Calculated properties

compound, space group, functional, shear modulus [GPa], Young's modulus [GPa]
TiSb2, I4/mcm, r²SCAN+rVV10, 58, 145